Simulation summary

Calculations on tetragonal CuIrO4 (I4_1md, no. 109) with r2SCAN yield an energy of formation of -0.75 eV/atom. Calculations on CaY7 (Fm-3m) with r2SCAN yield a net moment of 0.00 μB/atom. Calculations on triclinic MnO8P2Sr (P-1, no. 2) with r2SCAN+U yield a site moments (Mn) of 2.64 μB. With r2SCAN, we obtain for Pd2ScO4 (I41/a) a mean Bader basin volume (Pd) of 12.9 Å³, a mean Bader basin volume (Sc) of 8.4 Å³ and a mean Bader basin volume (O) of 10.4 Å³. With r2SCAN+U, we obtain for trigonal As2CrLaO8 (P-3m1, no. 164) a mean electron mass of 3.30 m_e. Calculations on WC-type MoN (P-6m2) with r2SCAN yield a states at the Fermi level of 0.53 per eV per atom. Calculations on tetragonal Cl5F2Hg2Rb3 (I4/mmm, no. 139) with r2SCAN+rVV10 yield a mean Bader charge (Rb) of 0.90 e, a mean Bader charge (Hg) of 1.03 e, a mean Bader charge (Cl) of -0.64 e and a mean Bader charge (F) of -0.78 e. With r2SCAN+rVV10, we obtain for tetragonal Cl10NRb3Ta2 (I4/mmm, no. 139) a quadrupole coupling size (N) of 2.13 MHz and a highest NQR line (N) of 1.59 MHz.